First-principles data

monoclinic NbZnCd2In3 [C2/m, monoclinic] was studied in r2SCAN meta-GGA, where its mean density of states in a window of roughly ±0.2 eV centred on E_F equals 0.251 states/eV per atom.